Simulation summary

HSE06 + transition-state theory with a kT/h prefactor run on a Si dangling bond (backed by three Si) near the interface of SiO2 on Si0.75Ge0.25(001) strained to Si, 0.8 Å into the Si0.75Ge0.25 from interface 2, total charge 0, reaction: Si-H + NH3 → Si-NH2 + H2 (remark: one path at one site in one model; not checked against measurements) finished: log10 of the zero-point-corrected forward rate per second (at 125 °C) = 2.4, log10 of the zero-point-corrected forward rate per second (at 400 °C) = 6.9, log10 of the zero-point-corrected reverse rate per second (at 125 °C) = 1.8, log10 of the zero-point-corrected reverse rate per second (at 400 °C) = 6.6
r²SCAN+rVV10 run on initially bare α-MoO3(010), after replacing 1.5 O per nm² by 2 Cl each, 1.29 nm² cell (remark: a rebuilt layer, which a real surface needn't reach; the slab may be too thin) finished: number of broken back bonds in the cell = 1
DFT-r2SCAN run on hexagonal AlTi2C in No. 194, Ir diffusion via vacancies, occupying the Al lattice site, associated with a missing Al atom finished: Bader charge of Ir (in the lowest state) = -3.04 e, magnetic moment of Ir (in the lowest state) = 0 μB, relaxation volume (in the lowest state) = -4.3 Å³, shortest Ir-Al distance (in the lowest state) = 2.55 Å, shortest Ir-Ti distance (in the lowest state) = 2.72 Å
DFT-HSE06 run on substitutional N on an O site with added H near the amorphous Al2O3/amorphous InGaZnO4 interface, 0.6 Å into the a-InGaZnO4 from interface 2 (remark: one site in one model; the passivant doesn't stay bonded at the defect) finished: net spin moment (charge state +2) = 0.00 μB
rev-vdW-DF2 run on elementary step HCOOH* → HCOO* + H* over Mo(321) in the presence of 1.2 adsorbed PhEt molecules per nm², 1.67 nm² cell, PhEt: ethylbenzene (remark: this method missed its lab check on clean surfaces' barriers) finished: activation barrier from the adsorbed reactant = 0.46 eV, reverse activation barrier from the separately adsorbed products = 1.82 eV
HSE06-D3//r²SCAN+rVV10 run on HCOOH on clean β-Si3N4(0001), coverage 0.67 per nm², reacted: split into OH (on Si) and CHO (on N and Si), 1 C-O bond opened (remark: not checked against measurements; the surface is metastable, as it has a lower form; other products may be lower) finished: reactive adsorption energy from the gas (negative if exothermic) = -5.99 eV
RPBE on r²SCAN geometries run on OsAl in Pm-3m, Ag on Al's site, rich limits set by the pure elements or spontaneous vacancies, ignoring other compounds (remark: not checked against measurements) finished: solution energy (Os-rich, Ag from bulk Ag) = 2.74 eV, solution energy (Al-rich, Ag from bulk Ag) = 3.47 eV
DFT-HSE06 run on cubic Y2O3 in No. 206, interstitial H next to N incorporated on the O sublattice (H_{i}–N_{O}), charge +1, spin 1/2, about C1 symmetry, nucleus: Y with 5 O at 2.19 to 2.29 Å, 1 H at 2.43 Å and 1 N at 2.44 Å, 2.44 Å from the atom with the most spin (remark: this charge is never the stable one; the isotropic part lacks core polarization) finished: isotropic ⁸⁹Y hyperfine coupling a = -19.1 MHz, axial ⁸⁹Y hyperfine coupling b (A∥ = a + 2b) = -7.88 MHz
r²SCAN+rVV10 run on hydroxylated α-Al2O3(0001), with 15.3 bridging OH per nm², reaction O-GaMe2* + H2O → O-GaMe(OH)* + CH4 (co-reactant's ligand exchange; following O-H* + GaMe3 → O-GaMe2* + CH4; the grafted Ga is bonded to one O and one OH of the surface), 1.37 nm² cell finished: highest occupied level of the slab (after the step, with any gaseous product gone, relative to vacuum) = -6.11 eV, lowest unoccupied level of the slab (after the step, with any gaseous product gone, relative to vacuum) = -1.05 eV, change in the cell's outward dipole (after the step, with any gaseous product gone, from the surface before the step) = -0.21 e Å
r²SCAN with half a core hole run on amorphous Ga-Zn oxide (Ga:Zn = 2:1), O atom (neighbours Ga at 1.82 Å (which has 4 O), Ga at 1.89 Å (5 O), Ga at 2.00 Å (5 O)), defect-free, quenched sample 8, 1 eV broadening, energy scale calibrated to ZnO's measured peak (remark: such values missed their lab check; a learned potential made the glass) finished: onset of the O K-edge absorption (where the cross-section reaches 0.25 Mb) = 532.36 eV, centroid of the O K-edge absorption (over 528 to 548 eV) = 539.79 eV, peak energy of the O K-edge absorption (1st of 3 peaks) = 534.5 eV, peak energy of the O K-edge absorption (2nd of 3 peaks) = 538.1 eV, peak energy of the O K-edge absorption (3rd of 3 peaks) = 540.9 eV
r²SCAN+rVV10 run on hydroxylated wurtzite ZnO(10-10), with 3.0 terminal OH, 3.0 bridging OH and 3.0 H2O per nm², surface O atom (bonded to H and Zn, and to Al of the adsorbate; accepting an H bond from O; 0.1 Å above the adsorbate-free surface's top heavy atom) beside the adsorbed product of the step O-H* + AlMe3 → O-AlMe2* + CH4, coverage 0.75 per nm² (remark: the product may have lower forms) finished: bond length O-H = 0.97 Å, bond length O-Zn = 1.98 Å, bond length O-Al (to the adsorbate) = 1.88 Å, hydrogen-bond length from H to its acceptor (accepted from O) = 2.00 Å
LDA on r²SCAN+rVV10 geometries run on a free-standing (110) film of 6 cation layers cut from tetragonal (P42/nmc) ZrO2, indexed on a 3.6 × 3.6 × 5.2 Å cell, with 1 × (3 O replaced by 2 N) on each face per 26 Å² cell (remark: not checked against measurements; the bare film is only metastable; it may have no barrier to the lower form; only metastable) finished: energy change from the bare film (per 3 O replaced by 2 N, taking up NH3 and giving off H2O, negative if favorable) = 4.732 eV
LAK on r²SCAN geometries run on amorphous Ga-Zn oxide (Ga:Zn = 1:2), Zn atom (bonded to 4 O; to 5 O without the defect; 3.70 Å from the defect) at an O vacancy (charge 0; the missing O was bonded to 1 Ga and 3 Zn; nearest metals Zn at 1.4 Å, Zn at 1.8 Å, Zn at 1.8 Å, Ga at 3.2 Å and Zn at 3.2 Å) (remark: such values missed their lab check; a learned potential made the glass; includes a lasting rearrangement of the glass; the sign means little, as η is near 1) finished: quadrupole coupling C_Q of ⁶⁷Zn = -27.6 MHz
LAK on r²SCAN geometries run on amorphous In-Ga-Zn oxide (In:Ga:Zn = 3:1:1), O atom (bonded to 4 In; 2.53 Å from the defect) at an O vacancy with one H 3.9 Å away (charge -1; as H on metal; the missing O was bonded to 2 In and 1 Zn; the metals nearest to the vacant site are Ga at 1.1 Å, Zn at 1.8 Å, Zn at 2.0 Å, In at 3.3 Å and Zn at 3.4 Å) (remark: such values missed their lab check; a learned potential made the glass; it may ionize in a larger cell; metals trap two of the electrons, and in HSE06 such forms are almost never as stable as charge +1) finished: quadrupole coupling C_Q of ¹⁷O = 1.86 MHz
rev-vdW-DF2 run on reaction Ti(N(CH3)2)3(Cp)* → Ti(cyclo[CCHCHCHCH])(N(CH3)2)3* + H* on Si-terminated C54-TiSi2(111) precovered with 13.2 H per nm², periodic surface cell of 1.82 square nanometres (remark: this method missed its lab check on clean surfaces' barriers; the layer has a lower arrangement that the search missed; the surface itself rearranges; counts from the reactant's rearranged layer; the top may be too high, as its layer is in a higher form than the reactant's; the search may have missed a lower arrangement of the layer; may include a further rebuilding of the surface; the clean surface was searched harder than the layer; it binds differently on the clean surface) finished: energy of the transition state less that on the clean surface, both relative to the gas = 0.55 eV
rev-vdW-DF2 run on Al(CH3CH(CH2)CH3)Cl2* on Al/Ru-terminated RuAl(110) finished: Al-Cl bond length within the adsorbate = 2.24 Å
LAK on r²SCAN geometries run on amorphous In-Ga-Zn-O (In:Ga:Zn = 2:1:2), O atom (bonded to 2 In and 2 Zn; 2.67 Å from the defect) at an O vacancy (charge 0; the missing O was bonded to 2 In and 1 Zn; nearest metals In at 1.9 Å, Zn at 2.3 Å, Zn at 2.6 Å, In at 2.7 Å and Zn at 3.2 Å) (remark: such values missed their lab check; a learned potential made the glass; it may ionize in a larger cell) finished: quadrupole coupling C_Q of ¹⁷O = 3.16 MHz
DFT-r2SCAN run on gallium zinc oxide (amorphous, 5 Ga per 1 Zn), 12 Zn atoms, defect-free quenched configuration #6 (remark: such values missed their lab check; a learned potential made the glass) finished: mean size of the quadrupole coupling C_Q of ⁶⁷Zn (over all) = 19.7 MHz, mean size of the quadrupole coupling C_Q of ⁶⁷Zn (over the 6 bonded to 4 O) = 17.2 MHz, mean size of the quadrupole coupling C_Q of ⁶⁷Zn (over the 4 bonded to 5 O) = 21.5 MHz
rev-vdW-DF2//r²SCAN+rVV10 run on amorphous SiO2 with 2.1 OSiMe3 and 2.1 OH per nm², etch step (*O)3Si(OSi(CH3)3) + HF(g) + NH3(g) → (*O)3SiF + NH3(g) + Si(CH3)3(OH)(g) (HF replacing OSi(CH3)3, with NH3 as the proton's relay), at the Si that starts bonded to O at 1.59, O at 1.61, O at 1.65 and O at 1.65 Å, whose 1.59 Å bond breaks, 1.45 nm² cell (remark: r2SCAN+rVV10 missed its lab check on barriers; one patch of a glass that a learned potential made; one site of one small amorphous model; the saddle covers only part of the step) finished: activation barrier (from an intermediate) = 1.13 eV, transition-state energy (relative to the separated reactants) = -0.59 eV, reverse barrier (from an intermediate) = 0.67 eV, overall barrier (largest rise from any state to a later one, desorption included) = 1.78 eV
r²SCAN+rVV10 on rev-vdW-DF2 geometries run on bare hexagonal La2O3(0001), ordered monolayer of the thiol C10H5F17S (R-SH → RS* + H*, R = 1H,1H,2H,2H-perfluorodecyl, H* on a surface anion), 3.74 molecules per nm², 2 per cell (remark: this kind of calculation missed its lab check; such changes were mostly too negative; includes a rearrangement of the surface) finished: change in work function on coating (the step in the vacuum level, with no band bending) = 1.38 eV
ωB97M-V/SMD//B3LYP-D4 with no outer waters run on aqueous [Zr(HPO4)(OH)(H2O)4]⁺, pentagonal bipyramidal, singlet, ligand bound by 2 phosphoryl O, protonated at phosphoryl O; ligand, in any protonation state: phosphate finished: intrinsic atomic orbital charge on Zr = 1.74 e, intrinsic atomic orbital charge on the HPO4 ligand = -1.26 e, intrinsic atomic orbital charge on the hydroxide ligand = -0.32 e, mean intrinsic atomic orbital charge per water ligand = 0.21 e, intrinsic atomic orbital charge on the most positive H = 0.448 e
HSE06 on r²SCAN+rVV10 geometries run on Ag-doped monoclinic Hf0.5Zr0.5O2 (P21/c) with Ag on 6.25% of cation sites and charge-compensating vacancies on 4.69% of O sites, zero external stress, random alloy modelled by one Hf15Zr15Ag2O61 SQS (remark: not checked against measurements) finished: highest filled level relative to the polar Pca21 phase's (aligned at the anions) = 0.05 eV, lowest empty level relative to the polar Pca21 phase's (aligned at the anions) = -0.07 eV
PBEsol ΔSCF on r²SCAN+rVV10 geometries run on bare Ge(100), with buckled dimers (p(2×2)), O atom (in MoO2; bonded to Mo, and to Ge of the surface) of the adsorbed product of the step MoO2Cl* → MoO2* + Cl* (earlier: MoO2Cl2 dissociates at its bond to Cl), coverage 0.78 per nm² (remark: its lab check passed, but had no case like this; the product may have lower forms) finished: core-level O 1s binding energy (from the vacuum level of the adsorbate-free surface, calibrated to one measured line) = 534.89 eV
B3LYP-D4/C-PCM run on intermediate in the aqueous cleavage of the Si-O bond of Si(OH)2-O in the ring Si(OH)2O(SiH2O)4 (a cluster model of SiO2) by HF2⁻, 3 further explicit waters, etchant at 1 mol/L, associative path; at this point: adduct finished: Si-O distance (bond to the leaving group) = 1.746 Å, Si-F distance (new bond) = 1.766 Å, angle between the new bond and the bond to the leaving group = 179 degrees